Simulation summary

We ran DFT (PBEsol) on LiZnNO4 (space group I-4) (remark: without LO-TO splitting) and found that its highest phonon wavenumber at q = 0 (without LO–TO splitting) is 912 cm-1. When Cd2Zn4S3Se3 (space group P3m1) is calculated with PET-MAD-S 1.6 (machine-learned potential) (remark: without LO-TO splitting), the highest phonon wavenumber at q = 0 (without LO–TO splitting) is 322 cm-1.